CH2C(CH2)CH2O adsorbed on Ru(10-11) by RPBE//rev-vdW-DF2 (remark: the same calculation in rev-vdW-DF2 missed its lab check) => ΔE_form with CH4, H2O and H2 gases as the energy reference 4.59 eV